Calculated properties

Within r2SCAN+rVV10, the reaction O-AlMe2* + MeNH2 → O-AlMe(NHMe)* + CH4 (co-reactant's ligand exchange; following O-H* + AlMe3 → O-AlMe2* + CH4; the grafted Al is bonded to one O and one OH of the surface) on α-cristobalite SiO2(101) with 4.9 single silanols per nm² (1.63 nm² cell) is found to have an ε_HOMO of the starting slab relative to the vacuum level of -6.67 eV and a vacuum-referenced LUMO level of the slab prior to the reaction of -1.56 eV.